DFT results

r²SCAN+D3(BJ) run on C6Br3F3 (C2/c) finished: lattice constant a = 10.10 Å, lattice constant b = 12.91 Å, lattice constant c = 7.065 Å, density = 3.030 g/cm³, mean distance to the nearest neighbour = 1.487 Å, β of the conventional cell = 118.7 °